DFT results

When CaMoSe4 [#88] is calculated with PBEsol, the formation energy is -0.64 eV/atom. We ran LDA on ordered Zn<sub>2</sub>AsI<sub>0.5</sub>Br<sub>0.5</sub> [I-4] (-0.8% (100) biaxial strain) and found that its volume per atom is 24.7 Å³/atom. We ran PBEsol on ordered Sn<sub>0.75</sub>Si<sub>0.25</sub>O<sub>2</sub> [Cmmm] (remark: doubtful: two programs disagree under PBEsol) and found that its calculated E<sub>g</sub> is 1.22 eV. When Pb6SnSe7 [R-3m] is calculated with HISS, the calculated smallest direct gap is 0.714 eV. When ZnTiF<sub>6</sub> [Fm-3m] (-1.5% (001) biaxial strain) is calculated with r2SCAN, the total (electronic + ionic) dielectric constant is 7.9. When CaFeO2 [C2/m] is calculated with r2SCAN, the net magnetic moment μ is 0.89 Bohr magnetons per atom. We ran HSEsol on CoV [Pm-3m] and found that its calculated E<sub>g</sub> is 0.00 eV. We ran vdW-DF2 on Hg4S3Te [R3m] and found that its formation energy is 0.01 eV/atom. When SrTaP<sub>2</sub>O<sub>8</sub> [C2/m] (+1% (001) biaxial strain) is calculated with r2SCAN (remark: without LO-TO splitting), the ω<sub>max</sub>(Γ) is 1201 cm^-1. We ran PBE0 on LiTaF6 [Fm-3m] (on the lattice of LiVF6) and found that its calculated smallest direct gap is 9.194 eV. We ran evGW0@PBEsol on ordered Ga<sub>0.25</sub>Al<sub>0.75</sub>Sb [P-43m] and found that its calculated E<sub>g</sub> is 1.09 eV. We ran r2SCAN on Ca<sub>2</sub>BiSb<sub>2</sub> [Immm] (+1.2% (100) biaxial strain) and found that its average DOS within approximately ±0.2 eV of the Fermi level is 0.413 states/eV per atom, its strain-induced change in total energy is 1.911 meV per atom and its average in-plane stress (tensile positive) is 0.764 GPa. We ran vdW-DF2 on La<sub>2</sub>GaSi<sub>3</sub> [C2] and found that its volume per atom is 24.2 Å³/atom. When SrO<sub>2</sub> [C2/c] is calculated with PET-OMAD-S (machine-learned potential), the compression modulus is 76 GPa. When CdHg3Te4 [Pmm2] is calculated with PET-OMat-S (machine-learned potential) (remark: without LO-TO splitting), the ω<sub>max</sub>(Γ) is 136 cm^-1. We ran CHGNet 0.3.0 (machine-learned potential) on Ba<sub>3</sub>Cu<sub>2</sub>O<sub>5</sub> [Immm] (remark: without LO-TO splitting) and found that its ω<sub>max</sub>(Γ) is 432 cm^-1.